| crystal | symmetry | functional | result |
|---|---|---|---|
| Sr₃Pd₈Cu | R3m | r2SCAN meta-GGA | palladium 4d occupation number per atom 9.5; DOS-weighted average of E − EF over occupied Pd 4d states -2.53 eV; copper 3d occupation number per atom 9.9; DOS-weighted average of E − EF over occupied Cu 3d states -1.98 eV |
| MgCoSi | Pnma | r2SCAN meta-GGA | cobalt 3d occupation number per atom 8.1; DOS-weighted average of E − EF over occupied Co 3d states -1.77 eV; silicon 3p occupation number per atom 3.5; DOS-weighted average of E − EF over occupied Si 3p states -3.59 eV |
| Ni3IrSb8 | P2/m | r2SCAN meta-GGA | nickel 3d occupation number per atom 8.9; DOS-weighted average of E − EF over occupied Ni 3d states -2.53 eV; iridium 5d occupation number per atom 8.2; DOS-weighted average of E − EF over occupied Ir 5d states -3.02 eV; antimony 5s occupation number per atom 1.7; DOS-weighted average of E − EF over occupied Sb 5s states -9.51 eV |
| MgCr₄S₈ | F-43m | r2SCAN meta-GGA | chromium 3d occupation number per atom 4.7; DOS-weighted average of E − EF over occupied Cr 3d states -2.31 eV; sulfur 3p occupation number per atom 4.7; DOS-weighted average of E − EF over occupied S 3p states -2.91 eV |
| K₄YNp₃O₁₂ | C2/m | r2SCAN+U | potassium 3p occupation number per atom 6.0; normalized first moment of the occupied K 3p projected density of states about the VBM -12.74 eV; yttrium 4d occupation number per atom 1.1; normalized first moment of the occupied Y 4d projected density of states about the VBM -3.42 eV; neptunium 6d occupation number per atom 1.6; normalized first moment of the occupied Np 6d projected density of states about the VBM -3.88 eV |
| La₂CuSi₃ | Fmmm | r2SCAN meta-GGA | silicon 3p occupation number per atom 2.9; DOS-weighted average of E − EF over occupied Si 3p states -3.14 eV |
| Ba₃InBi | C2/m | r2SCAN+rVV10 | barium 5p occupation number per atom 6.0; DOS-weighted average of E − EF over occupied Ba 5p states -14.26 eV; indium 5s occupation number per atom 1.5; DOS-weighted average of E − EF over occupied In 5s states -4.82 eV; indium 5p occupation number per atom 3.1; DOS-weighted average of E − EF over occupied In 5p states -0.81 eV |
| KSm2Sb3Se8 | Pnma | r2SCAN+rVV10 | selenium 4p occupation number per atom 4.6; normalized first moment of the occupied Se 4p projected density of states about the VBM -2.50 eV |
| CmBO₃ | Pnma | r2SCAN meta-GGA | oxygen 2p occupation number per atom 4.8; normalized first moment of the occupied O 2p projected density of states about the VBM -3.64 eV |
| Y₂RuRhZn | Imm2 | r2SCAN meta-GGA | yttrium 4d occupation number per atom 2.0; DOS-weighted average of E − EF over occupied Y 4d states -2.25 eV; ruthenium 4d occupation number per atom 7.7; DOS-weighted average of E − EF over occupied Ru 4d states -1.77 eV; rhodium 4d occupation number per atom 8.5; DOS-weighted average of E − EF over occupied Rh 4d states -2.37 eV |
| Cr₄CoIr₃ | I4/mmm | r2SCAN meta-GGA | chromium 3d occupation number per atom 5.0; DOS-weighted average of E − EF over occupied Cr 3d states -2.02 eV; cobalt 3d occupation number per atom 7.8; DOS-weighted average of E − EF over occupied Co 3d states -1.91 eV; iridium 5d occupation number per atom 7.9; DOS-weighted average of E − EF over occupied Ir 5d states -3.34 eV |
| CoC₈O₄F₄·4H₂O | P-1 | r2SCAN+U+rVV10 | oxygen 2p occupation number per atom 4.9; normalized first moment of the occupied O 2p projected density of states about the VBM -4.07 eV; fluorine 2p occupation number per atom 5.2; normalized first moment of the occupied F 2p projected density of states about the VBM -6.21 eV |
| LuScIn | P6₃/mmc | r2SCAN meta-GGA | indium 5s occupation number per atom 1.2; DOS-weighted average of E − EF over occupied In 5s states -5.96 eV; indium 5p occupation number per atom 2.7; DOS-weighted average of E − EF over occupied In 5p states -1.98 eV |
| La₅Ge₄ | Pnma | r2SCAN meta-GGA | germanium 4p occupation number per atom 3.0; DOS-weighted average of E − EF over occupied Ge 4p states -1.70 eV |
| GdFe₂AsN | Cmcm | r2SCAN meta-GGA | arsenic 4s occupation number per atom 1.5; DOS-weighted average of E − EF over occupied As 4s states -12.84 eV; arsenic 4p occupation number per atom 3.9; DOS-weighted average of E − EF over occupied As 4p states -4.96 eV; nitrogen 2p occupation number per atom 4.2; DOS-weighted average of E − EF over occupied N 2p states -4.71 eV |
| C14H10F4N2O4 | P-1 | r2SCAN+rVV10 | carbon 2p occupation number per atom 2.4; normalized first moment of the occupied C 2p projected density of states about the VBM -5.18 eV; hydrogen 1s occupation number per atom 0.6; normalized first moment of the occupied H 1s projected density of states about the VBM -5.23 eV; oxygen 2p occupation number per atom 4.6; normalized first moment of the occupied O 2p projected density of states about the VBM -3.72 eV |
| Ba₃CaLa₂Cu₆O₁₃ | Cm | r2SCAN+U | copper 3d occupation number per atom 9.2; normalized first moment of the occupied Cu 3d projected density of states about the VBM -3.72 eV; oxygen 2p occupation number per atom 5.1; normalized first moment of the occupied O 2p projected density of states about the VBM -2.29 eV |
| alpha-HC(NH₂)₂SnI₃ | Amm2 | r2SCAN meta-GGA | nitrogen 2p occupation number per atom 3.7; normalized first moment of the occupied N 2p projected density of states about the VBM -7.85 eV; hydrogen 1s occupation number per atom 0.4; normalized first moment of the occupied H 1s projected density of states about the VBM -9.16 eV; iodine 5p occupation number per atom 5.4; normalized first moment of the occupied I 5p projected density of states about the VBM -2.40 eV |
| HfVGaN | P-3m1 | r2SCAN meta-GGA | hafnium 5d occupation number per atom 2.8; DOS-weighted average of E − EF over occupied Hf 5d states -3.20 eV; vanadium 3d occupation number per atom 3.7; DOS-weighted average of E − EF over occupied V 3d states -2.27 eV; gallium 4s occupation number per atom 1.2; DOS-weighted average of E − EF over occupied Ga 4s states -6.35 eV |
| ScPSe₄ | P-1 | r2SCAN+rVV10 | scandium 3d occupation number per atom 1.6; normalized first moment of the occupied Sc 3d projected density of states about the VBM -2.11 eV; phosphorus 3p occupation number per atom 3.0; selenium 4p occupation number per atom 4.5; normalized first moment of the occupied Se 4p projected density of states about the VBM -2.39 eV |
| RuRh₂Ga₄ | I4/mmm | r2SCAN meta-GGA | ruthenium 4d occupation number per atom 7.5; DOS-weighted average of E − EF over occupied Ru 4d states -2.71 eV; rhodium 4d occupation number per atom 8.4; DOS-weighted average of E − EF over occupied Rh 4d states -3.14 eV; gallium 4s occupation number per atom 1.0; DOS-weighted average of E − EF over occupied Ga 4s states -7.76 eV |
| MgMn₆Nb₄O₁₈ | P3 | r2SCAN+U | manganese 3d occupation number per atom 5.1; normalized first moment of the occupied Mn 3d projected density of states about the VBM -3.08 eV; niobium 4d occupation number per atom 2.5; normalized first moment of the occupied Nb 4d projected density of states about the VBM -5.03 eV; oxygen 2p occupation number per atom 5.0; normalized first moment of the occupied O 2p projected density of states about the VBM -3.89 eV |
| C₆H₁₆N₂O₆P₂Pb | C2/c | r2SCAN+rVV10 | lead 6p occupation number per atom 1.0; normalized first moment of the occupied Pb 6p projected density of states about the VBM -2.93 eV; carbon 2p occupation number per atom 3.1; normalized first moment of the occupied C 2p projected density of states about the VBM -5.23 eV; phosphorus 3p occupation number per atom 1.3; normalized first moment of the occupied P 3p projected density of states about the VBM -5.75 eV |
| Y₄Sb₃Te | Pm-3m | r2SCAN+rVV10 | tellurium 5s occupation number per atom 1.6; DOS-weighted average of E − EF over occupied Te 5s states -12.74 eV; tellurium 5p occupation number per atom 4.5; DOS-weighted average of E − EF over occupied Te 5p states -4.42 eV |
| Zn3Al2 | R-3m | r2SCAN meta-GGA | zinc 3d occupation number per atom 10; DOS-weighted average of E − EF over occupied Zn 3d states -7.91 eV; aluminum 3p occupation number per atom 2.4; DOS-weighted average of E − EF over occupied Al 3p states -4.59 eV |
| CsK2PuF6 | R3 | r2SCAN+U | cesium 5p occupation number per atom 5.9; normalized first moment of the occupied Cs 5p projected density of states about the VBM -8.68 eV; potassium 3p occupation number per atom 6.0; normalized first moment of the occupied K 3p projected density of states about the VBM -13.62 eV; plutonium 6d occupation number per atom 0.9; normalized first moment of the occupied Pu 6d projected density of states about the VBM -5.38 eV |
| CrB-type LaGa | Cmcm | r2SCAN meta-GGA | gallium 4p occupation number per atom 2.2; DOS-weighted average of E − EF over occupied Ga 4p states -1.52 eV |
| Mg2PdPt6 | P42/mnm | r2SCAN meta-GGA | palladium 4d occupation number per atom 9.4; DOS-weighted average of E − EF over occupied Pd 4d states -2.80 eV; platinum 5d occupation number per atom 9.1; DOS-weighted average of E − EF over occupied Pt 5d states -3.15 eV |
| Sr₂RhZn₄Ga₃ | P-4m2 | r2SCAN meta-GGA | rhodium 4d occupation number per atom 8.7; DOS-weighted average of E − EF over occupied Rh 4d states -1.89 eV; zinc 3d occupation number per atom 10; DOS-weighted average of E − EF over occupied Zn 3d states -7.35 eV; gallium 4s occupation number per atom 1.6; DOS-weighted average of E − EF over occupied Ga 4s states -6.37 eV |
| Ca₄Al₅Ge₆ | Cmc2₁ | r2SCAN meta-GGA | aluminum 3p occupation number per atom 2.0; DOS-weighted average of E − EF over occupied Al 3p states -4.90 eV; germanium 4s occupation number per atom 1.4; DOS-weighted average of E − EF over occupied Ge 4s states -8.93 eV; germanium 4p occupation number per atom 3.5; DOS-weighted average of E − EF over occupied Ge 4p states -3.08 eV |
| ZrRhCuSn | F-43m | r2SCAN meta-GGA | tin 5s occupation number per atom 1.3; DOS-weighted average of E − EF over occupied Sn 5s states -8.61 eV; tin 5p occupation number per atom 3.1; DOS-weighted average of E − EF over occupied Sn 5p states -3.70 eV |
| WPtCu | P4/nmm | r2SCAN meta-GGA | tungsten 5d occupation number per atom 4.9; DOS-weighted average of E − EF over occupied W 5d states -3.18 eV; platinum 5d occupation number per atom 8.9; DOS-weighted average of E − EF over occupied Pt 5d states -4.09 eV; copper 3d occupation number per atom 9.8; DOS-weighted average of E − EF over occupied Cu 3d states -2.51 eV |